Calculated properties

Calculations on Pd4PtIrGe8 (P-1) with PBEsol yield a cell volume per atom of 16.6 Å^3/atom. Calculations on a neutral Cd vacancy in Rb2MgCdF6 (P4/mmm) (40-atom cell) with B3LYP (remark: doubtful: the moment doesn't fit the electron count, so bands are partly filled on this k-mesh) yield a theoretical largest gap near EF of 6.096 eV, a theoretical energy gap between occupied and unoccupied states of 0.000 eV, a net spin magnetic moment per cell of 1.25 μ_B and a maximum spin magnetic moment on a single atom of 0.276 μ_B. With r2SCAN+rVV10, we obtain for CrCl2I (Cmcm) (remark: not the ground state) an enthalpy of formation of -1.32 eV atom⁻¹. In experiments on CrCl2I (phase not stated), the formation enthalpy is -100 kcal/mol, or -1.08 eV/atom (298 K). Calculations on a 2D sheet of NbHf2Te6 (C2/m) (2-layer-thick film) with HISS yield a theoretical energy gap of 0.00 eV. Calculations on MgHg2Te3 (Cmc21) with r2SCAN+SOC (remark: doubtful: it includes the strain energy of another functional's geometry) yield an enthalpy of formation of -0.49 eV atom⁻¹. Calculations on the (10-11) surface of Nb2W5 (R-3m) (7.6 Å film) with HSE06 yield a vacuum work function of 3.95 eV. Calculations on a (001)-oriented film of In4Ni4Ca3 (thickness ≈ 8 Å, indices referred to the ordered cell, Ga substituted for the outermost In) with HSE06 (remark: doubtful) yield a vacuum work function of 3.99 eV. With LDA, we obtain for a neutral Si-site vacancy (VSi) (site 5 of 5) in γ-Ni31Si12 (43 atoms per supercell) a near-Fermi-level density of states (DOS, window half-width ≈ 0.4 eV) of 0.761 states/eV per atom.